DFT results

According to DD-r2SCAN, substitutional Y on the Ti site (YTi) in rutile titanium dioxide (spin-polarized, total moment 1 μB at charge state 0 and 0 μB at charge state -1) (remark: depends on the cell's size) has a generalised configuration coordinate offset ΔQ between the 0 and -1 charge states of 2.84 amu^½ Å and a maximum ionic displacement between the 0 and -1 charge states of 0.20 Å.